DFT results

Within DFT-PBEsol, Co<sub>3</sub>Ru<sub>7</sub>W<sub>2</sub> in #6 is found to have a density of states within about 0.4 eV of the Fermi energy of 0.895 states/eV per atom, a spin polarization near the Fermi level of -0.62 % and a maximum site-projected spin moment of 0.563 Bohr magnetons.